DFT results

formula, case, functional, "distance from the P atom to its nearest neighbour, Hf (charge -1) [Å]", displacement of the P atom from the lattice site (charge -1) [Å]
ferroelectric orthorhombic HfO2, "phosphorus dopant on an oxygen site, on the 4a site with 3 Hf + 1 O neighbours at a mean 2.21 Å", DD-RSH-CAM, 2.36, 0.58